DFT results

PET-OMat-S+D3(BJ) (machine-learned potential) predicts that Zn2SSe (P3m1) has a heat of formation of -0.75 eV/atom. DFT-PBEsol gives Al4LaO12Y3 (Im-3m) a heat of formation of -3.34 eV/atom. PBE+D3(BJ) predicts that Se4SnTi (C2/m) has a heat of formation of -0.68 eV/atom. PET-MAD-S 1.6+D3(BJ) (machine-learned potential) predicts that Br2CsK (R-3m) has a heat of formation of -2.17 eV/atom. DFT-PBEsol gives CTiW (P3m1) a heat of formation of -0.51 eV/atom. PBE+D3 gives a sheet of Bi2InSbTe6 (Pm) (1 layer) a heat of formation of -0.16 eV/atom. DFT-PBE gives Cd4SSe2Te (Amm2) a heat of formation of -0.56 eV/atom. PET-MAD-S 1.6 (machine-learned potential) gives C4Hf3Ti (P4/mmm) a heat of formation of -1.07 eV/atom.